Task: estimate the binary-encounter-Bethe (BEB) theory on G0W0 levels//ωB97X-D3(BJ) result for gaseous RuCl2(CO)2 (name: dicarbonyldichlororuthenium) (remark: not checked against measurements).
Answer: electron-impact ionization rate coefficient (Maxwellian electrons, kT = 2 eV) 4.3e-16 m³/s, electron-impact ionization rate coefficient (Maxwellian electrons, kT = 3 eV) 3.6e-15 m³/s, electron-impact ionization rate coefficient (Maxwellian electrons, kT = 5 eV) 2.3e-14 m³/s and electron-impact ionization rate coefficient (Maxwellian electrons, kT = 10 eV) 1.2e-13 m³/s

Q: What does r2SCAN give for the recoil ejection of GeH from the surface of Si0.5Ge0.5(100) with OH bound to the Si and H bound to the Ge of every dimer, alternately on either side of the row (1.22 nm² cell, 0 K, initial velocity along the outward normal given to the whole GeH unit, which is anchored by 3 Ge-Si bonds and whose Ge sits 2.14 Å below the top atom) (remark: Bader's method divides the host's own bonds unreliably)?
A: The Bader charge of the kicked Ge (before the kick) is 0.00 e and the mean Bader charge of the Si bonded to it (before the kick) is 0.50 e.

Q: What does LAK on r2SCAN geometries give for an O atom (bonded to 2 Ga and 1 Zn; 3.00 Å from the defect) at an O vacancy (charge 0; the missing O was bonded to 3 Ga; nearest metals Ga at 1.4 Å, Ga at 1.6 Å, Ga at 2.0 Å, Zn at 3.4 Å and Ga at 3.5 Å) in amorphous Ga-Zn oxide (Ga:Zn = 2:1) (remark: such values missed their lab check; a learned potential made the glass)?
A: The quadrupole coupling C_Q of ¹⁷O is 5.73 MHz.

Q: What does PBEsol on r2SCAN geometries give for Pd in solid solution in wolfram (Pm-3n) (remark: the same calculation in r2SCAN missed its lab check on differences between solutes)?
A: The equilibrium activation energy of diffusion by vacancies, from its most stable site is 6.68 eV.

Q: What does HSE06 give for Sc at the Ti position (ScTi) in anatase titanium(IV) oxide (I4_1/amd) (charge 0, spin 1/2, about C2v symmetry, nucleus: Ti with 6 O at 1.83 to 2.09 Å, 2.09 Å from the atom with the most spin, mean of 2 alike) (remark: a lower, rearranged state exists)?
A: The net p spin on the atom (in its PAW sphere) is -0.003 electrons and the net d spin on the atom (in its PAW sphere) is -0.021 electrons.

Task: estimate the TASK on r2SCAN geometries result for Cd-substituted InAlP2 (P-4m2, 3.12% of In atoms replaced, dopant density 3.4×10²⁰ cm⁻³) (long-range-ordered alloy, regularly spaced neutral dopants, constrained to the pristine r2SCAN cell, no SO coupling) (remark: the same calculation in HSE06 missed its lab check).
Answer: optical effective mass along c (undoped host with as many holes in rigid bands) 0.680 m_e and optical effective mass perpendicular to c (undoped host with as many holes in rigid bands) 0.540 m_e

Q: What does r2SCAN give for an O atom (bonded to 1 In, 1 Ga and 2 Zn; 2.98 Å from the defect) at an O vacancy holding one H (charge +1; as H on metal; the missing O was bonded to 1 In, 1 Ga and 1 Zn; nearest metals Zn at 2.0 Å, Ga at 2.0 Å, In at 2.9 Å, Ga at 3.1 Å and Ga at 3.2 Å) in amorphous In-Ga-Zn-O (In:Ga:Zn = 1:2:1) (remark: not checked against measurements; a learned potential made the glass; without the cell's charged background, about 0.2 eV higher per unit of positive charge; with the core hole its sign may differ)?
A: The initial-state O 1s binding-energy shift (relative to its element's mean in the defect-free film) is 0.24 eV and the initial-state O 1s binding-energy shift (relative to the same atom without the defect) is 0.11 eV.

Task: estimate the HISS result for Cu at the Mg position (CuMg) in B1 magnesium monoxide (spin-polarized, total moment 1 μB at charge state 0 and 0 μB at charge state -1).
Answer: mass-weighted displacement ΔQ between the charge states (0/-1) 1.49 amu^½ Å and largest displacement of an atom between the charge states (0/-1) 0.19 Å

Q: What does r2SCAN give for one additional C atom incorporated in an amorphous MoN matrix (mean of the supercells, without zero-point correction) (remark: not checked against measurements; a most stable site has a host atom moved to another place, and a lower one may have been missed; a learned potential made the glass)?
A: The solution energy at the most stable site (per atom, from diamond) is 0.14 eV.

Q: What does harmonic transition-state theory on rev-vdW-DF2 give for N2H4* → 2 NH2* on NH-precovered Ir(211) (9.1 NH/nm²) (simulation cell of 1.09 nm² in the surface plane) (remark: this method missed its lab check on clean surfaces' barriers; the barrier may be too high, as the path starts above the reactants' lowest state; the saddle has no imaginary mode on a rigid slab; the layer rearranges into a higher form than its reference, and a lower one may exist; the barrier may be too low, as DFT didn't follow the whole path; any barrier to entering the layer is left out)?
A: The log10 of the reaction probability per collision from the gas (300 °C, if the layer doesn't block it) is -2.4.

Q: What does r2SCAN+rVV10 give for the short-circuited Ru(0001)/Pca2_1-Hf0.5Zr0.5O2(111)/Ru(0001) heterostructure (6 cation planes thick, ordered alloy, hcp Ru strained to fit the film, abrupt single-domain model, polarization counted from cubic fluorite, with Sc in place of all the outermost cations and 1/2 O removed for each outermost cation at its top interface, polarized away from the top interface, at the interface that the polarization points toward) (remark: not checked against measurements)?
A: The areal density of contacts from the film's O to the electrode's Ru is 6.6 per nm², the shortest length of contacts from the film's O to the electrode's Ru is 2.04 Å, the mean length of contacts from the film's O to the electrode's Ru is 2.09 Å, the areal density of contacts from the film's Zr to the electrode's Ru is 17.7 per nm², the shortest length of contacts from the film's Zr to the electrode's Ru is 2.97 Å and the mean length of contacts from the film's Zr to the electrode's Ru is 3.41 Å.

Q: What does rev-vdW-DF2//r2SCAN+rVV10 give for the reaction Sn* + 4 F* + NMe3(g) → Sn vacancy + SnF4(NMe3)(g) at a top Sn atom (originally bonded to 5 O and 1 F) on fluorinated rutile SnO2(110) (9.3 F/nm²) (lateral cell area of 1.29 nm²) (remark: not checked against measurements; sensitive to the slab's thickness)?
A: The overall reaction energy per atom removed is 3.26 eV.

Q: What does r2SCAN+rVV10 give for originally bare VN(100) in which 6.0 N per nm² were replaced by 3 Cl apiece (lateral cell area of 0.67 nm²) (remark: a rebuilt layer, which a real surface needn't reach; its electronic state is in doubt)?
A: The work function is 5.77 eV and the change in work function from the unmodified surface is 2.13 eV.

Q: What does ωB97X-D3(BJ) give for the reactant complex of the gas-phase abstraction Co(acac)2 + OH → Co(CH3C(O)CHC(CH2)O)(acac) + H2O (quintet; acac: acetylacetonate)?
A: The net spin population on the first reactant's atoms is 3.60.

Task: estimate the PBEsol on r2SCAN geometries result for K at the Rh position (KRh) in rhodium aluminide (Pm-3m) (remark: not checked against measurements; may not be converged with the cell's size).
Answer: solution energy (against bulk K and bulk Rh) 6.81 eV

Task: estimate the HSE06 result for the C–Si complex (CAl–SiAl) in α-aluminum(III) oxide (R-3c) (charge +1, spin 1/2, about C3 symmetry, nucleus: Si with 6 O at 1.77 to 1.87 Å, part of the defect, 3.58 Å from the atom with the most spin) (remark: the isotropic part lacks core polarization).
Answer: isotropic ²⁹Si hyperfine coupling a -0.71 MHz and axial ²⁹Si hyperfine coupling b (A∥ = a + 2b) -0.26 MHz

Q: What does r2SCAN with a full core hole give for an O atom (neighbours Ga at 1.98 Å (which has 4 O), Zn at 2.11 Å (4 O), In at 2.12 Å (5 O), Ga at 2.22 Å (5 O); 2.39 Å from the defect) at an O vacancy (charge 0; the missing O was bonded to 3 In and 1 Ga; nearest metals In at 1.5 Å, Ga at 1.8 Å, In at 2.3 Å, In at 2.4 Å and Zn at 3.0 Å) in amorphous In-Ga-Zn oxide (In:Ga:Zn = 3:1:2) (remark: such values missed their lab check; a learned potential made the glass; it may ionize in a larger cell)?
A: The shift of the onset of the O K-edge absorption (relative to the same atom without the defect) is -0.76 eV and the shift of the centroid of the O K-edge absorption (relative to the same atom without the defect) is -0.21 eV.

Task: estimate the r2SCAN on HSE06 geometries result for the Ca–Ta complex (CaHf–TaHf) in baddeleyite-type hafnium(IV) oxide (charge 0, spin 1/2, about C1 symmetry, nucleus: Hf with 7 O at 1.97 to 2.38 Å, 2.11 Å from the atom with the most spin) (remark: this charge is never the stable one; the isotropic part lacks core polarization).
Answer: isotropic ¹⁷⁷Hf hyperfine coupling a -20.4 MHz and axial ¹⁷⁷Hf hyperfine coupling b (A∥ = a + 2b) 1.76 MHz

Task: estimate the harmonic transition-state theory on optB88-vdW//rev-vdW-DF2 result for the reaction Ru(CH2CHCHCH2)(PhEt)* → Ru(CH2CHCCH2)(PhEt)* + H* on Ru(10-15) precovered with 5.9 CO per nm² (1.69 nm² cell, PhEt: ethylbenzene) (remark: the same calculation in rev-vdW-DF2 missed its lab check on clean surfaces' barriers; any barrier to entering the layer is left out; may be too fast, as any rise to the separated fragments isn't counted).
Answer: log10 of the reaction probability per collision from the gas (300 °C, if the layer doesn't block it) 0.0

Q: What does r2SCAN+rVV10 give for a loss peak (mostly the O-H stretch of weakly hydrogen-bonded OH bonded to Si; the higher in wavenumber of 2 such) in the infrared difference spectrum (after less before, reacting groups only, field normal to the surface, 20 cm-1 line width) of the step O-H* + HfCp(NMe2)3 → O-Hf(C5H5)(NMe2)2* + HNMe2 on α-cristobalite SiO2(101) surface with 4.9 single silanol groups per nm² (lateral cell size 1.6 nm²) (remark: such values missed their lab check in r2SCAN+rVV10; the product may have lower forms)?
A: The harmonic wavenumber is 3773 cm-1.

Task: estimate the r2SCAN with half a core hole result for an O atom (neighbours Zn at 1.87 Å (which has 3 O), Zn at 1.89 Å (4 O), Zn at 1.89 Å (4 O), Zn at 2.20 Å (5 O); 3.66 Å from the defect) at an O vacancy (charge +2; the missing O was bonded to 4 Zn; nearest metals Zn at 2.3 Å, Zn at 2.4 Å, Zn at 2.6 Å, Zn at 3.3 Å and Zn at 3.4 Å) in amorphous Ga-Zn-O with Ga:Zn = 1:5 (broadening = 1 eV, energy calibrated to expt. ZnO peak) (remark: such values missed their lab check; a learned potential made the glass).
Answer: onset of the O K-edge absorption (where the cross-section reaches 0.25 Mb) 531.88 eV, centroid of the O K-edge absorption (over 528 to 548 eV) 539.07 eV, peak energy of the O K-edge absorption (1st of 4 peaks) 534.8 eV, peak energy of the O K-edge absorption (2nd of 4 peaks) 537.1 eV, peak energy of the O K-edge absorption (3rd of 4 peaks) 541.4 eV and peak energy of the O K-edge absorption (4th of 4 peaks) 545.3 eV

Q: What does HSE06 ΔSCF on r2SCAN+rVV10 geometries give for a C atom (in C5HCuF6O2; bonded to 3 F and C; one of 2 alike) of the adsorbed product of the step Si-H* + Cu(hfac)2 → Si-Cu(hfac)* + Hhfac on Si(100)-(2×1):H with H–Si–Si–H dimers (surface coverage 0.85 nm⁻²) (remark: its lab check passed, but had no case like this; the product may have lower forms)?
A: The core-level C 1s binding energy (from the vacuum level of the adsorbate-free surface, calibrated to one measured line) is 297.02 eV.

Task: estimate the r2SCAN result for Re on W's site next to interstitial H in 2H-WSe2 (P63/mmc) (2H polytype, at the measured lattice, charge +1, C2v symmetry, local vibrational mode: the 3rd highest of 3).
Answer: harmonic wavenumber 848 cm-1, harmonic wavenumber (72-site cell, one k-point) 849 cm-1 and harmonic wavenumber (D in place of the defect's H) 602 cm-1

Q: What does TASK on r2SCAN+rVV10 geometries give for the short-circuited W(110)/Pca2_1-ZrO2(001)/W(110) heterostructure (8 cation planes thick, bcc W strained to fit the film, abrupt single-domain model, polarization counted from cubic fluorite, with 1/2 O removed and 1/2 N added for each outermost cation at its top interface) (remark: not checked against measurements; such voltages were far off in lab checks, mostly with the wrong sign)?
A: The built-in voltage (top electron barrier minus bottom, at zero displacement field) is -0.33 V.

Task: estimate the PBEsol result for magnesium-doped zinc blende BeO, 16.7 at.% on the cation sublattice (zero external stress, random alloy modelled by one Be40Mg8O48 SQS) (remark: not checked against measurements).
Answer: lattice constant a 3.928 Å

Task: estimate the r2SCAN result for an O atom (bonded to 2 In and 1 Zn; 3.25 Å from the defect) at an O vacancy holding one H (charge +1; as H on metal; the missing O was bonded to 1 In and 2 Zn; nearest metals Zn at 1.9 Å, In at 1.9 Å, Zn at 2.4 Å, In at 3.4 Å and In at 3.5 Å) in amorphous In-Zn-O with In:Zn = 2:1 (remark: not checked against measurements; a learned potential made the glass; without the cell's charged background, about 0.2 eV higher per unit of positive charge; with the core hole its sign may differ).
Answer: initial-state O 1s binding-energy shift (relative to its element's mean in the defect-free film) -0.42 eV and initial-state O 1s binding-energy shift (relative to the same atom without the defect) -0.02 eV

Q: What does ωB97M-V/C-PCM//B3LYP-D4 give for H3O⁺-mediated Sc–O bond hydrolysis in ScCl2(H2O)–OSc(OH)2(H2O) (Sc2O3 cluster model) in aqueous solution (microsolvated by 3 additional H2O, c(etchant) = 1 mol/L, bond hydrolysis) (remark: this method missed its lab check; the metal has fewer neighbors than in many solids, so may react far more easily than its film; the metal may hold too few waters; ωB97M-V's barriers on metals are below measured ones; forms with a further bridge, which can be much lower, were left out)?
A: The Gibbs energy barrier at 25 °C (largest rise from the reactants or any minimum reached first) is 66.3 kJ/mol and the log10 of the Eyring rate per bond in s⁻¹ (25 °C, 1 mol/L of etchant) is 1.2.

Task: estimate the r2SCAN with a full core hole result for the mean spectrum of 8 random O atoms in amorphous In-Ga-O with In:Ga = 1:2 (non-defective cell, melt-quench realization 4, spectrum broadened by 1 eV, photon energies calibrated using the experimental ZnO peak) (remark: not checked against measurements; a learned potential made the glass).
Answer: peak cross-section of the O K-edge absorption (1st of 2 peaks) 1.05 Mb and peak cross-section of the O K-edge absorption (2nd of 2 peaks) 0.69 Mb

Q: What does PBEsol ΔSCF on r2SCAN geometries give for the As–Sn complex (AsGe–SnGe) in α-germanium (at the measured lattice, charge +1, atom: Sn with 3 Ge at 2.58 to 2.59 Å and 1 As at 2.63 Å, part of the defect) (remark: such values missed their lab check, which had only other elements; one k-point can split like atoms by about 0.3 eV)?
A: The core-level Sn 3d binding-energy shift (relative to Sn on Ge's site at charge 0) is 0.48 eV.

Task: estimate the RPBE//rev-vdW-DF2 result for Al(N(CH3)2)I(ads) → AlI(ads) + N(CH3)2(ads) on D0₂₃ ZrAl3(110) (Al-terminated).
Answer: activation barrier from the adsorbed reactant 0.80 eV

Q: What does r2SCAN+rVV10 with HSE06 band edges give for Sc at the Mo position (ScMo) in 3R-moly disulfide (remark: less sure for a partly filled d or f shell; a charge may not be stable; an unsure finite-size correction; this method missed its lab check)?
A: The transition level above valence band (-2/-3) is 1.38 eV and the transition level below conduction band (-2/-3) is 0.05 eV.

Q: What does r2SCAN give for vacancy-assisted K migration in nickel monoaluminide (Pm-3m) (replacing aluminum, with an aluminum-site vacancy as its partner) (remark: this method missed its lab check)?
A: The activation energy of diffusion at a fixed vacancy concentration is 1.60 eV.